{"compound": "monoclinic SbPO₄", "space_group": "P2₁/m", "method": "r2SCAN meta-GGA", "computed minimum direct band gap [eV]": 5.09}
{"compound": "tetragonal InK₄Cl₅", "space_group": "I4/m", "method": "HSE06 hybrid DFT", "computed minimum direct band gap [eV]": 4.01}
{"compound": "tetragonal SnCs₂BrF₅", "space_group": "I4mm", "method": "HSE06 hybrid DFT", "computed minimum direct band gap [eV]": 5.29}
{"compound": "tetragonal PbCsI₃", "space_group": "P4/mmm", "method": "HSE06 hybrid DFT", "computed minimum direct band gap [eV]": 1.77}